DFT results

DFT-PBE run on Sn₂CGe (space group P4̄m2), N substituting for C (N_{C}), x_N = 25% finished: density of states within about 0.4 eV of the Fermi energy = 0.238 states/eV per atom